a-In–Ga–Zn–O with cation ratio In:Ga:Zn = 2:2:1, random O atom, defect-free by LAK with a full core hole on r2SCAN geometries (remark: such values missed their lab check; a learned potential made the glass) => centroid of the O K-edge X-ray absorption spectrum from 528 to 548 eV, broadened by 1 eV, aligned to the experimental peak of ZnO and averaged over the 4 O sites coordinated by 3 In and 1 Ga 538.33 eV, centroid of the O K-edge X-ray absorption spectrum from 528 to 548 eV, broadened by 1 eV, aligned to the experimental peak of ZnO and averaged over the 6 O sites coordinated by 3 In and 1 Zn 538.34 eV, centroid of the O K-edge X-ray absorption spectrum from 528 to 548 eV, broadened by 1 eV, aligned to the experimental peak of ZnO and averaged over the 13 O sites coordinated by 1 In and 2 Ga 538.60 eV, mean O K-edge centroid energy for O bonded to 1 In, 2 Ga and 1 Zn (3 sites, 528–548 eV window, 1 eV broadening, calibrated against the experimental ZnO peak) 538.72 eV, mean O K-edge centroid energy for O bonded to 1 In, 1 Ga and 1 Zn (8 sites, 528–548 eV window, 1 eV broadening, calibrated against the experimental ZnO peak) 538.46 eV, mean O K-edge centroid energy for O bonded to 1 In, 1 Ga and 2 Zn (3 sites, 528–548 eV window, 1 eV broadening, calibrated against the experimental ZnO peak) 538.28 eV
amorphous In-Ga-Zn oxide (In:Ga:Zn = 2:1:1), random O atom, defect-free by r2SCAN with half a core hole (remark: such values missed their lab check; a learned potential made the glass) => mean O K-edge centroid energy for O bonded to 2 In, 1 Ga and 1 Zn (8 sites, 528–548 eV window, 1 eV broadening, calibrated against the experimental ZnO peak) 538.82 eV, mean O K-edge centroid energy for O bonded to 3 In (6 sites, 528–548 eV window, 1 eV broadening, calibrated against the experimental ZnO peak) 538.34 eV, centroid of the O K-edge X-ray absorption spectrum from 528 to 548 eV, broadened by 1 eV, aligned to the experimental peak of ZnO and averaged over the 7 O sites coordinated by 3 In and 1 Ga 538.63 eV, centroid of the O K-edge X-ray absorption spectrum from 528 to 548 eV, broadened by 1 eV, aligned to the experimental peak of ZnO and averaged over the 7 O sites coordinated by 3 In and 1 Zn 538.41 eV, mean O K-edge centroid energy for O bonded to 4 In (7 sites, 528–548 eV window, 1 eV broadening, calibrated against the experimental ZnO peak) 538.35 eV, centroid of the O K-edge X-ray absorption spectrum from 528 to 548 eV, broadened by 1 eV, aligned to the experimental peak of ZnO and averaged over the 6 O sites coordinated by 1 In and 2 Ga 538.93 eV